Simulation summary

The band of the Si-O stretch of OH bonded to Si (mixed with the bend of OH bonded to Si; motion of the slab's own bonds; the lower in wavenumber of 2 such; 2 modes per cell) at the reacting site after the step Ru(chd)(CO)3 → Ru(chd)(CO)2* + CO (chd = 1,3-cyclohexadiene) on α-cristobalite SiO₂(101) with a single-silanol density of 4.9 nm⁻² (computational cell 1.6 nm² in area) was studied in DFT (PBEsol) (remark: such values missed their lab check in r2SCAN+rVV10; the product may have lower forms), where its intensity-weighted mean harmonic frequency equals 911 cm⁻¹.